reaction Ru(acac)2(CO)2* → Ru(acac)(CO)2* + acac* on Ru(10-15), acac: acetylacetonate by r2SCAN+rVV10//rev-vdW-DF2 (remark: this method puts whole depositions too far uphill) → reaction energy (each species adsorbed separately) -2.84 eV
reaction MoH2Cp2* + O* → MoH2(Cp)* + cyclo[CH(O)CHCHCHCH]* on Mo(321) by optB88-vdW//rev-vdW-DF2 (remark: this method puts whole depositions too far uphill) → reaction energy (each species adsorbed separately) 0.38 eV